Ti2N [P42/mnm], Ni migration by the vacancy mechanism, on Ti's site, paired with a vacancy of Ti by PBEsol on r2SCAN geometries (remark: not checked against measurements; activation energies built on it missed their lab check) => migration energy for three-dimensional diffusion 2.36 eV, maximum saddle-point energy of the dopant-moving jumps, with the lowest dopant–vacancy pair as zero 1.48 eV